## wurtzite gallium nitride in P63mc, #186, Pb(Ga), net charge +1 e
hybrid DFT (HSE06) results
remark: from a small supercell, whose images affect the defect strongly
distance from Pb to N (the 3 nearest N): 2.11 Å
stretching force constant between Pb and N (the 3 nearest N): 12.1 eV/Å²
distance from Pb to N (the 4th nearest N): 2.13 Å
stretching force constant between Pb and N (the 4th nearest N): 11.0 eV/Å²